Calculated properties

formula & symmetry & case & method & remark & result & observed \\
\hline
intermetallic Ta2MoCo & Fm-3m, cubic & (110) facet, film 6.7 angstroms in thickness & DFT (LDA) & - & magnetic moment 0.05 μ_B/atom & - \\
ordered Mg2Sn0.5Si0.5O4 & F-43m, cubic & Al substituting for Mg, 1/8 substitution & DFT-PBE & - & substitutional energy 1.03 eV & - \\
Ge3PbSi2 & P3m1, trigonal & (11-20) facet, film 4.1 angstroms in thickness & DFT-PBEsol & - & WF 4.63 eV & - \\
intermetallic YCu & Pm-3m, cubic & (110) facet, film 9.7 angstroms in thickness & DFT-PBEsol & - & surface energy 1.19 J/m^2 & - \\
CdPbSTe & R3m, rhombohedral & (11-20) facet, film 8.5 angstroms in thickness & DFT-PBE & - & average distance from each atom to its closest neighbor 2.607 Å; slab thickness d between the centres of the outermost atoms 7.650 Å; shortest interatomic contact 2.436 Å & - \\
intermetallic NbCoPb & F-43m, cubic & (110) facet, film 6.3 angstroms in thickness & DFT-PBE & - & WF 4.23 eV & - \\
GeSb2Se4 & R3m, rhombohedral & - & rev-vdW-DF2 & - & a 4.024 Å; c 39.01 Å; mass per unit volume 5.757 g/cm³; average distance from each atom to its closest neighbor 2.792 Å; average layer spacing d_avg 13.00 Å & - \\
rhombohedral BiI3 & - & free-standing 2D crystal, number of layers: 2 & MACE-MPA-0+D3(BJ) (machine-learned potential) & - & cleavage energy 0.21 J/m^2 & - \\
delta1-MoN & - & (11-20) facet, film 5.7 angstroms in thickness & DFT (LDA) & - & WF 4.66 eV & MoN (phase not stated): work function 5.33 eV (capacitor top electrode material) \\
ordered PbZr0.5Ti0.5O3 & Amm2, orthorhombic & (010) facet, film 12.0 angstroms in thickness & SevenNet-l3i5 (machine-learned potential) & - & surface energy 0.62 J/m^2 & - \\
SrMgScCd & - & (110) film, about 8 Å thick, with Ba for the outermost Sr & DFT-PBE & - & DOS within ~0.2 eV of EF 0.997 states/eV per atom & - \\
cubic diamond (C) & - & (110) facet, d_slab = 18.9 Å, hydrogen termination & DFT-r2SCAN & - & ionization potential 2.96 eV & - \\
ordered NiGe0.5Si0.5 & Pmm2, orthorhombic & (110) facet, film 4.6 angstroms in thickness & vdW-DF-cx & doubtful: it includes the strain energy of another functional's geometry & surface energy 1.33 J/m^2 & - \\
Ge-I & - & (001) facet, d_slab = 14.4 Å, hydrogen termination & rSCAN & doubtful: it includes the strain energy of another functional's geometry & surface formation energy with respect to the bulk and H2 molecules 0.566 J/m^2 & - \\
MnTe2 (manganese telluride) & Pa-3, cubic & (001) facet, film 10.1 angstroms in thickness & DFT-PBE & - & WF 4.65 eV & - \\
pyrargyrite Ag3SbS3 & R3c & neutral Sb vacancy, 28-atom cell, from the pure elements & PET-OMat-S (machine-learned potential) & - & formation energy E_f 2.87 eV & - \\